{"formula": "CaSn2Bi2", "sg": "R-3m", "case": "(0001) surface, 8.9 Å film", "xc": "TM", "ionization energy [eV]": 3.92}
{"formula": "Hf3Ti2S10", "sg": "C2/m", "case": "sheet, 2 layers", "xc": "HISS", "ionization energy [eV]": 7.14}
{"formula": "Cd3Zn2Te5", "sg": "I-4m2", "case": "(100) surface, 6.7 Å film", "xc": "HSE06 hybrid DFT", "ionization energy [eV]": 5.66}
{"formula": "RbLiSe", "sg": "P4/nmm", "case": "(100) surface plane, 11.4 Å thick", "xc": "SCAN", "ionization energy [eV]": 4.14}